ordered ZnSiAs1.5P0.5 (C2), point defect v_P by DD-RSH-CAM => (+1/0) thermodynamic transition level above the valence band edge 0.74 eV, (+1/0) thermodynamic transition level below the conduction band edge 1.06 eV, (0/-1) thermodynamic transition level above the valence band edge 0.78 eV, (0/-1) thermodynamic transition level below the conduction band edge 1.02 eV
h-BN (P6_3/mmc), v_B–N_B complex by DFT-r2SCAN (remark: the host may rearrange around N_B–v_B(-3); N_B–v_B(-3) may not be converged; v_B(-3) may not be converged; v_B can rearrange into a lower defect) => binding energy ((N_B-v_B)⁻³ formed from N_B⁰ + v_B⁻³, positive means attraction) 1.24 eV
KYGeS4 (P2_1), (1 0 -1) face, terminated by Y over S by r2SCAN+rVV10 => shift of the outer Y atoms toward the vacuum, relative to the slab midplane -0.46 Å
Ca9CdO10 (C2/m), interstitial H by DFT-HSE06 => (+1/-1) thermodynamic transition level above the valence band edge 3.76 eV, (+1/-1) thermodynamic transition level below the conduction band edge 1.33 eV
CoS2 (Pa-3) by DFT-r2SCAN => ΔHf -0.46 eV per atom; vs measured: formation enthalpy = -32.1 kcal/mol (cattierite, 298 K)
Mg2(SeO3)F2 (Pnma), point defect S_F by DFT-HSE06 => (+3/+2) thermodynamic transition level above the valence band edge 0.86 eV, (+3/+2) thermodynamic transition level below the conduction band edge 5.95 eV, (+2/+1) thermodynamic transition level above the valence band edge 1.33 eV, (+2/+1) thermodynamic transition level below the conduction band edge 5.48 eV, (+1/0) thermodynamic transition level above the valence band edge 2.27 eV, (+1/0) thermodynamic transition level below the conduction band edge 4.54 eV
ordered CuGa0.5Al0.5SeS (C2), point defect v_Al, in the growth that favours it most by r2SCAN with HSE06 band edges (remark: further charges may be stable) => defect formation energy at the valence band maximum (q = +1) 3.13 eV, defect formation energy at the valence band maximum (q = 0) 2.22 eV, defect formation energy at the valence band maximum (q = -2) 3.72 eV, defect formation energy at the valence band maximum (q = -3) 4.74 eV
ordered Hg0.5Cd0.5S (Pmn2_1), point defect S_Hg, in the growth that favours it most by r2SCAN+rVV10 with HSE06 band edges (remark: further charges may be stable) => defect formation enthalpy with the Fermi energy at midgap 1.61 eV